TlAgTe [Pnma] was studied in r2SCAN+rVV10, where its nearest neighbours (Ag–Te) equals 2.79 Å and its nearest neighbours (Tl–Ag) equals 3.35 Å.
Within r2SCAN, Au5SnSi [P4/mmm] is found to have a volume of 18.5 Å³/atom.
Within r2SCAN shifted to the HSE06 gap + SOC, Fr2RbAt3 [P-3m1] is found to have a refractive index at long wavelengths of 1.83, an electronic permittivity of 3.34, a refractive index at 589 nm of 1.90, a birefringence at long wavelengths of 0.006, a birefringence at 589 nm of 0.008 and a Abbe number of 13.
C18H26CuN4O4 [P-1] was studied in r2SCAN+rVV10, where its elastic constant (C45) equals -1.5 GPa, its elastic constant (C46) equals -4.2 GPa and its elastic constant (C56) equals 4.3 GPa.